First-principles data

| Crystal | Space group | Functional | Result |
|---|---|---|---|
| K2Pa2NpSe6 | No. 12 | r2SCAN+rVV10 | mean Bader basin volume (K) 22.2 Å³; mean Bader basin volume (Pa) 22.4 Å³; mean Bader basin volume (Np) 22.3 Å³; mean Bader basin volume (Se) 39.4 Å³ |
| SrPd7Sn2P2 | No. 12 | r2SCAN | mean Bader basin volume (Sr) 19.1 Å³; mean Bader basin volume (Pd) 19.6 Å³; mean Bader basin volume (Sn) 19.6 Å³; mean Bader basin volume (P) 15.8 Å³ |
| BaIrGa | No. 194 | r2SCAN | mean Bader basin volume (Ba) 26.9 Å³; mean Bader basin volume (Ir) 31.5 Å³; mean Bader basin volume (Ga) 19.2 Å³ |
| complex perovskite Ca3MgNb2O9 | - | r2SCAN | mean Bader basin volume (Ca) 11.5 Å³; mean Bader basin volume (Mg) 4.6 Å³; mean Bader basin volume (Nb) 8.8 Å³; mean Bader basin volume (O) 13.6 Å³ |
| ZnSc4N3 | P63/mmc | r2SCAN | mean Bader basin volume (Zn) 26.8 Å³; mean Bader basin volume (Sc) 9.8 Å³; mean Bader basin volume (N) 14.3 Å³ |
| Ni4GaSn | Pmc21 | r2SCAN | mean Bader basin volume (Ni) 11.9 Å³; mean Bader basin volume (Ga) 11.8 Å³; mean Bader basin volume (Sn) 15.4 Å³ |
| SrPd2Ge | P63/mmc | r2SCAN | mean Bader basin volume (Sr) 20.0 Å³; mean Bader basin volume (Pd) 22.8 Å³; mean Bader basin volume (Ge) 21.6 Å³ |
| Na2CaRuO4 | Imma | r2SCAN | mean Bader basin volume (Na) 8.0 Å³; mean Bader basin volume (Ca) 11.0 Å³; mean Bader basin volume (Ru) 11.7 Å³; mean Bader basin volume (O) 14.2 Å³ |